V₂N (divanadium nitride) [P4₂/mnm, tetragonal] by r²SCAN (remark: the magnetic order is undecided) => largest local moment 0.18 μ_B, net magnetization 0.00 T, absolute spin polarisation at the Fermi level 0.00 %, energy gain of the FM state over the most stable alternative spin configuration -0.3 meV per magnetic atom